LiLa2AuO2Te2 (P-4m2, no. 115), S incorporated on the O sublattice (site 2 of 2), 1 in 8 | SevenNet-l3i5 (machine-learned potential) | substitution energy: 3.3 eV